Q: What does HSE06@PBE give for a 2D sheet of ordered MoTe<sub>1.5</sub>S<sub>0.5</sub> (space group #8) (1 monolayer) (remark: doubtful)?
A: The conduction band minimum below the vacuum level is 3.68 eV.

Q: What does r²SCAN give for the Si<sub>3</sub>GeSn<sub>2</sub> (100) surface (space group #44) (8.2 Å thick hydrogen-passivated film)?
A: The conduction band minimum below the vacuum level is 3.53 eV.

Task: estimate the PBE result for the Ge<sub>2</sub>SiN<sub>4</sub> (010) surface (space group #11) (6.1 Å thick layer).
Answer: conduction band minimum below the vacuum level 4.86 eV

Q: What does PBE+D3(BJ) give for a sheet of Sn4S5Se3 (space group P3m1) (2 layers) (remark: doubtful)?
A: The conduction band minimum below the vacuum level is 5.12 eV.

Q: What does HSE06@PBE give for a sheet of GaS (space group R-3m) (1 layer)?
A: The conduction band minimum below the vacuum level is 3.46 eV.

Task: estimate the r²SCAN result for the Hf<sub>2</sub>N<sub>2</sub>O (101) surface (space group #139) (11.2 Å thick layer).
Answer: conduction band minimum below the vacuum level 2.42 eV

Task: estimate the r2SCAN+D3(BJ) result for a 2D sheet of ordered MoS<sub>1.5</sub>Se<sub>0.5</sub> (space group #12) (1 monolayer) (remark: doubtful).
Answer: conduction band minimum below the vacuum level 4.03 eV

Task: estimate the PBEsol result for the scheelite-type calcium selenate (001) surface (5.8 Å thick layer).
Answer: conduction band minimum below the vacuum level 3.87 eV